{"formula": "Si dangling bond back-bonded to three O atoms near the interface of SiO2 on the polar (0001) and (000-1) faces of 4H-SiC", "case": "4.6 Å into the amorphous SiO2 from interface 1, the Si face, (0001), of 4H-SiC against SiO2, total charge 0, reaction: Si-H + H2S → Si-SH + H2", "xc": "r²SCAN", "remark": "one path at one site in one model; an end point may not be fully relaxed; not checked against measurements", "E(initial) w.r.t. isolated passivated site (q = 0) + gas-phase H2S [eV]": 0.25, "energy of the activated complex (ref. charge-neutral passivated site alone and free H2S) [eV]": 2.23}